Formula & Space group & System & Functional & Remark & me* [mₑ] \\
\hline
Mg₂TiSiN₄ & Pmc2₁ & - & PBEsol & - & 3.93 \\
C₆H₆BIO₂ & P-1 & under 0.5 GPa & rVV10 & - & 1.70 \\
SnHf2S2Se4 & P3m1 & - & LDA & doubtful: the gap is so narrow that the bands may be inverted & 0.42 \\
3R-Lu₂CCl₂ & - & +2% axial strain along [1-100] at fixed cross-section & r2SCAN+D3(BJ) & doubtful & 0.51 \\
C₆Al₂Cl₁₀N₂S₄ & P-1 & under 1 GPa & HSE06+D3(BJ) & doubtful & 2.03 \\
Ca2Au2STeF2 & P4mm & - & r2SCAN+rVV10 & - & 0.27 \\
Cd4SnO5 & I4 & - & r2SCAN & - & 0.74 \\
ordered PbSe₀.₅Te₀.₅ & Cm & - & rev-vdW-DF2 & doubtful & 0.17 \\
ZnAl₂O₄ spinel & Fd-3m & [110] axis strained uniaxially by -0.5% & r2SCAN & - & 0.37 \\
Y₂MnS₄ & Fd-3m & [001] axis strained uniaxially by +3% & PBEsol & - & 0.23 \\
SrLa2S2F4 & I4/mmm & - & r2SCAN & - & 0.57 \\
Rb₂GeClBr₅ & I4mm & +1.6% (001) biaxial strain & PBEsol+D3 & - & 0.45 \\
Sr₂TeSe₂ & I4/mmm & - & PBEsol & - & 0.30 \\
BiNS₂F₆ & Cmmm & shear strain of +1.5% between the [100] and [010] directions & r2SCAN+D3(BJ) & doubtful & 1.98 \\
AlGa3S4Cl4 & Cm & - & r2SCAN & - & 0.45 \\
Y₃Al₃Ta₂O₁₄ & C2 & - & mBJ & - & 2.06 \\
CoRh₃Sb₄P₄ & P1 & - & r2SCAN & doubtful & 0.89 \\
K2CaH4 & I4/mmm & - & r2SCAN & - & 0.94 \\
SrMgPF & P4/nmm & - & GLLB-SC & - & 0.48 \\
chalcopyrite CdSiAs₂ & I-42d & [001] axis strained uniaxially by +2% & r2SCAN & - & 0.07 \\
C₄H₃FeO₄P & Cc & - & rVV10 & doubtful & 3.20 \\
Sc₂Ge₂O₇ & C2/c & lattice parameters set to Al₂Ge₂O₇ values & mBJ & - & 0.85 \\
As4S3Te3 & - & sheet, +1.5% biaxial strain in its plane & PBEsol & - & 0.11 \\
NaAg₃HfTe₄ & P-43m & [001] axis strained uniaxially by +1.6% & AK13 & - & 1.74 \\